Simulation summary

## *(CH3)2NNH2 → *CH3N(CH2)NH2 + *H on CO*-precovered Ru(0001), 9.8 CO* nm⁻², slab cell with a surface area of 1.02 nm²
RPBE//rev-vdW-DF2 results
remark: the layer rearranges into a higher form than its reference, and a lower one may exist
TS energy shift, covered minus clean surface, gas-referenced: 1.43 eV

## the reaction HCHO* → CH2* + O* on Rh(111) precovered with 1.3 hfac per nm², 1.57 nm² cell, hfac: hexafluoroacetylacetonate
rev-vdW-DF2 results
remark: this method missed its lab check on clean surfaces' barriers; the clean surface's cell may differ in width
TS energy shift, covered minus clean surface, gas-referenced: -0.07 eV